Task: estimate the GGA-PBEsol result for orthorhombic Pca2₁ HfO2 ((111) film, equibiaxial strain +2%, single domain, long axis labelled 1, polarization axis labelled 3 with its sense taken from the fluorite parent) (remark: not checked against measurements).
Answer: e33 piezoelectric coefficient -1.36 C/m2, e31 piezoelectric coefficient -2.40 C/m2, e32 piezoelectric coefficient -1.60 C/m2, e15 piezoelectric coefficient -0.42 C/m2 and e24 piezoelectric coefficient 0.68 C/m2